Computed values

Task: estimate the PBEsol result for Ga$_{4}$AlP$_{4}$As in Imm2.
Answer: static k value 12.7